rev-vdW-DF2 gives NbTaCN (I-4m2, #119) (remark: doubtful: it includes the strain energy of another functional's geometry) a formation energy of -0.96 eV/atom.

PBEsol+U gives a (10-10) thin film of Ti2O (about 10 Å thick) a density of states within about 0.2 eV of the Fermi level of 1.132 states/eV per atom.